Computed values

Within LAK on r²SCAN geometries, an O atom (bonded to 3 In and 1 Zn; 2.67 Å from the defect) at interstitial H (charge -1; as a hydroxyl; nearest metals Ga at 2.4 Å, Zn at 2.8 Å, In at 2.9 Å, Ga at 3.0 Å and Ga at 3.2 Å) in low-density non-crystalline InGaZnO$_{4}$ (mass density 5.24 g/cm³) (remark: such values missed their lab check; a learned potential made the glass; it may ionize in a larger cell; metals trap two of the electrons, and in HSE06 such forms are almost never as stable as charge +1; includes a lasting rearrangement of the glass) is found to have a nuclear quadrupole coupling constant C_Q of ¹⁷O of 2.83 MHz.